[AM05] Ru (elemental ruthenium), (10-10)-oriented surface, slab thickness = 9.3 Å: E_vac − EF = 4.53 eV; vs experimental value: work function = 4.6 eV (single crystal, (10-10) face, recommended from several methods)
[PBEsol] TaNbC2 (Pmm2), P substituting for C (next to 2 Nb and 4 Ta), 1 in 16: ΔE_sub = -0.45 eV